Q: What does DFT-r2SCAN give for an O atom (bonded to 2 In, 1 Ga and 1 Zn; 2.79 Å from the defect) at an O vacancy holding one H (charge +1; as H on metal; the missing O was bonded to 2 Ga and 1 Zn; nearest metals Ga at 1.8 Å, Zn at 2.0 Å, Ga at 2.8 Å, Zn at 3.2 Å and In at 3.3 Å) in am-InGaZnO₄ (remark: not checked against measurements; a learned potential made the glass; without the cell's charged background, about 0.2 eV higher per unit of positive charge; with the core hole its sign may differ)?
A: The initial-state oxygen 1s core-electron binding energy minus its mean value in the film without defects is 0.34 eV and the O 1s binding energy shift in the initial-state approximation, relative to the same atom without the defect is 0.17 eV.